crystal	space group	system	method	remark	result
bare monoclinic HfO2(001)	-	F atom (bonded to Si, and to Hf of the surface; F-Si 1.69 Å, F-surface Hf 2.34 Å; one of 2 alike) of intact adsorbed SiF4, coverage 0.95 per nm²	PBEsol ΔSCF on r2SCAN+rVV10 geometries	not checked against measurements; the surface is metastable, as it has a lower form; at best metastable, as a reacted form is lower; a bond of the surface opens	F 1s BE shift (reference: F attached to Si in SiF<sub>4</sub> vapor) -2.53 eV
amorphous SiO<sub>2</sub> with 4.1 OH groups/nm²	-	F atom (in F2Ge; bonded to Ge; one of 2 alike) of the adsorbed product of the step O-H* + O-GeF3* → (O)2GeF2* + HF (earlier: GeF4 binds at O-H and loses F as HF), coverage 0.69 per nm²	PBEsol ΔSCF on r2SCAN+rVV10 geometries	not checked against measurements; one small patch, and a learned potential made the glass; the surface is metastable, as it has a lower form; the product may have lower forms	F 1s BE shift (reference: F attached to Ge in GeF<sub>4</sub> vapor) -1.12 eV
adsorbate-free hexagonal La<sub>2</sub>O<sub>3</sub>(0001)	-	F atom (bonded to 3 La of the surface) of reacted ClF3 (split into ClF (on La) and 2 × F (on La)), coverage 0.83 per nm²	HSE06 ΔSCF on r2SCAN+rVV10 geometries	not checked against measurements; other products may be lower; a little less sure, as it converged slowly	core-level F 1s binding-energy shift relative to F bonded to Cl in gaseous ClF<sub>3</sub>, a mean over 3 such atoms -5.08 eV
clean (0001) surface of β-Si<sub>3</sub>N<sub>4</sub>	-	F atom (bonded to Si of the surface; F-surface Si 1.61 Å) of reacted MoF6 (split into F3Mo (on N) and 3 × F (on Si)), coverage 0.67 per nm²	r2SCAN ΔSCF on r2SCAN+rVV10 geometries	not checked against measurements; the surface is metastable, as it has a lower form; other products may be lower	F 1s BE shift (reference: F attached to Mo in MoF<sub>6</sub> vapor) -1.08 eV; initial-state contribution to the F 1s core-level shift relative to F bonded to Mo in gas-phase MoF<sub>6</sub> -0.54 eV; final-state component ΔE<sub>final</sub> of the F 1s shift from F bonded to Mo in MoF<sub>6</sub> gas -0.54 eV
diamond-cubic germanium	-	F at an interstitial site adjacent to Sn on a lattice site, at the measured lattice, charge +1, atom: F with 1 Ge at 1.88 Å and 1 Sn at 2.08 Å, part of the defect	r2SCAN ΔSCF	such values missed their lab check, which had only other elements; one k-point can split like atoms by about 0.3 eV	F 1s XPS chemical shift vs. interstitial F (q = -1) 3.63 eV; initial-state contribution to the F 1s core-level shift relative to interstitial F in charge state -1 3.19 eV; final-state screening term in ΔE<sub>B</sub>(F 1s) relative to F_i(q = -1) 0.44 eV
fluorinated ZnO(10-10) surface of wurtzite, 11.9 F per nm²	-	F atom (in F6W; bonded to W, and to Zn of the surface; one of 3 alike) of reacted WF6 (split into F5W (on O and Zn) and F (on Zn)), coverage 0.75 per nm²	r2SCAN ΔSCF on r2SCAN+rVV10 geometries	not checked against measurements; the surface is metastable, as it has a lower form; other products may be lower	F 1s BE shift (reference: F attached to W in WF<sub>6</sub> vapor) -1.31 eV; initial-state contribution to the F 1s core-level shift relative to F bonded to W in gas-phase WF<sub>6</sub> -0.08 eV; final-state component ΔE<sub>final</sub> of the F 1s shift from F bonded to W in WF<sub>6</sub> gas -1.23 eV
hydroxylated anatase TiO<sub>2</sub>(001) surface (4.7 terminal OH/nm²)	-	F atom (bonded to Ti of the surface; one of 2 alike) of reacted F2 (split into 2 × F (on Ti)), coverage 0.78 per nm²	PBEsol ΔSCF on r2SCAN+rVV10 geometries	not checked against measurements; the real surface's full reconstruction is left out; other products may be lower	chemical shift ΔE<sub>b</sub> of the fluorine 1s binding energy relative to fluorine bonded to fluorine in F<sub>2</sub> vapour -7.21 eV
4H-SiC	P63mc	F on C's site next to Ge on Si's site, 4H polytype, charge +1, on the C site with 4 Si at 1.89 Å and the Si site with 4 C at 1.89 to 1.90 Å, atom: F with 2 Si at 1.79 to 1.80 Å, part of the defect	PBEsol ΔSCF on r2SCAN geometries	such values missed their lab check, which had only other elements	F 1s core-level binding energy shift relative to substitutional F on the C site in charge state +1 -0.01 eV
bare (001) surface of C54-TiSi<sub>2</sub>	-	F atom (bonded to C) of intact adsorbed CF, coverage 0.64 per nm²	PBEsol ΔSCF on r2SCAN+rVV10 geometries	not checked against measurements; the thin slab distorts; the surface is metastable, as it has a lower form; at best metastable, as a reacted form is lower	F 1s binding energy shift relative to F bonded to H in gas-phase HF (work function of the adsorbate-free surface added) -4.96 eV
α-quartz germanium dioxide	-	Si-on-Ge substitution adjacent to a F-on-O substitution, charge +1, atom: F with 1 Si at 1.59 Å, part of the defect	PBEsol ΔSCF on r2SCAN geometries	such values missed their lab check, which had only other elements	F 1s core-level binding energy shift relative to substitutional F on the O site in charge state +1 -1.28 eV